compound	system	method	remark	⁷¹Ga NMR quadrupolar coupling parameter C_Q [MHz]	EFG tensor asymmetry
non-crystalline In–Ga–Zn oxide with [In]:[Ga]:[Zn] = 2:1:2	Ga atom (with a share of the trapped electrons; neighbours O at 1.88, 1.97, 2.16 and 2.35 Å; nearest metal Zn at 2.65 Å; 1.62 Å from the defect) at an O vacancy (charge 0; the missing O was bonded to 1 In, 1 Ga and 1 Zn; nearest metals Ga at 1.6 Å, Zn at 1.6 Å, In at 2.0 Å, In at 3.5 Å and Ga at 3.6 Å)	LAK on r2SCAN geometries	such values missed their lab check; a learned potential made the glass; the sign means little, as η is near 1	23.3	0.98